When Mg2BN2Br (space group C2/c) is calculated with r2SCAN meta-GGA, the volume is 15.4 Å3/atom.
When Cu2NiTeO6 (space group I212121) is calculated with r2SCAN+U+rVV10, the largest local moment is 1.68 Bohr magnetons, the J_s is 0.11 T and the ferromagnetic stabilization energy relative to the lowest competing magnetic order is -10 meV per magnetic atom.
When YHgIn (space group P63mc) is calculated with r2SCAN meta-GGA, the net magnetization is 0.00 Bohr magnetons per atom.
We ran HSE06 hybrid DFT on MnCaSe2 (space group P3m1) and found that its theoretical E_gap is 2.90 eV.
When PuBr2Cl2 (space group Cmmm) is calculated with r2SCAN+D4 (remark: the magnetic order is undecided), the net magnetization is 0.80 Bohr magnetons per atom.
We ran HSE06 hybrid DFT on ZnMgO2 (space group P3m1) and found that its volume is 11.9 Å3/atom.
We ran r2SCAN meta-GGA on TlNbSe2 (space group P-6m2) and found that its G-modulus is 32 GPa and its E-modulus is 82 GPa.
We ran r2SCAN meta-GGA on ReTaHf (space group P4/nmm) and found that its bulk elastic modulus is 195 GPa.
We ran the RPA on formation and cohesion (on r2SCAN's orbitals) on Ir4Fe (space group I4/m) and found that its cohesive energy in the random-phase approximation is 6.74 eV/atom and its RPA formation energy is -0.10 eV/atom.
We ran HSE06 hybrid DFT on NdCBr (space group C2/m) (remark: 4f levels left out) and found that its theoretical E_gap is 0.00 eV.
We ran HSE06 hybrid DFT on In2Sc4O9 (space group P-3c1) and found that its theoretical E_gap is 5.43 eV.
When Ti3PtN (space group R-3c) is calculated with the RPA on formation and cohesion (on r2SCAN's orbitals), the cohesive energy in the random-phase approximation is 6.07 eV/atom.
We ran r2SCAN meta-GGA on Zr4MnCa3F24 (space group Pm-3m) and found that its theoretical density is 2.74 g/cm³, its signed distance to the hull of all other phases (positive above) is 40 meV/atom and its cohesive energy of the solid is 5.63 eV/atom.
We ran r2SCAN meta-GGA on a (100)-oriented surface of filled skutterudite Fe4SrSb12 and found that its surface energy σ is 0.69 J/m2.
We ran r2SCAN meta-GGA on Ti3CSb (space group Imma) and found that its bulk elastic modulus is 159 GPa.
When La3PSe2 (space group Immm) is calculated with the RPA on formation and cohesion (on r2SCAN's orbitals), the RPA formation energy is -2.02 eV/atom.